Rb2InH5 (P4/mmm) by DFT-r2SCAN → harmonic mean of the directional hole effective masses 0.796 m_0, shear modulus (VRH average) 11.81 GPa, E_Hill 28.90 GPa, elastic constant C11 34.28 GPa, elastic constant C12 1.19 GPa